- N$_{2}$TaV (space group P3m1): DFT-LDA DOS near E$_{F}$ (about ±0.4 eV) 0.487 states/eV per atom
- orthorhombic CCo$_{2}$, N-on-C substitution (N$_{\mathrm{C}}$), 25% N doping, +3.6% biaxial strain in the (001) plane: r2SCAN meta-GGA (remark: doubtful) DOS near E$_{F}$ (about ±0.4 eV) 0.932 states/eV per atom
- NbMoS2Se2 (space group P-6m2), neutral S vacancy, 24-atom cell: r2SCAN meta-GGA (remark: doubtful) DOS near E$_{F}$ (about ±0.4 eV) 0.245 states/eV per atom
- AsGaMo (space group I4mm): DFT (PBEsol) DOS near E$_{F}$ (about ±0.4 eV) 0.273 states/eV per atom
- LaMn2Ge2 (space group I4/mmm), neutral La vacancy, 25-atom cell: DFT (PBE) DOS near E$_{F}$ (about ±0.4 eV) 0.726 states/eV per atom, DOS spin polarization near E$_{F}$ -29.08 %, net magnetic moment of the simulation cell (spin only) 20.72 μB, largest atomic spin magnetic moment 2.251 μB
- ordered Si$_{2}$Ge$_{0.5}$Sn$_{0.5}$C (space group Pm): r2SCAN meta-GGA DOS near E$_{F}$ (about ±0.4 eV) 0.146 states/eV per atom
- NiPt$_{3}$Si$_{4}$ (space group Pm): DFT (PBEsol) DOS near E$_{F}$ (about ±0.4 eV) 0.279 states/eV per atom
- Al$_{2}$LiPd (space group Fm$\bar{3}$m), Ag-on-Li substitution (Ag$_{\mathrm{Li}}$), 1-in-8 replacement: BLYP DOS near E$_{F}$ (about ±0.4 eV) 0.225 states/eV per atom